DFT results

ordered Hg₀.₂Zn₀.₈Te (space group I4̄m2, no. 119), sulfur on the tellurium site (site 1 of 3), substitution level 1/25; r²SCAN+D3(BJ) (remark: doubtful: it includes the strain energy of another functional's geometry); substitution energy: -0.6 eV
Sr2MgPt2Sn3 (space group Cm), Bi substituting for Sn (site 3 of 3), 1 in 12; SevenNet-0 (machine-learned potential); substitution energy: 0.3 eV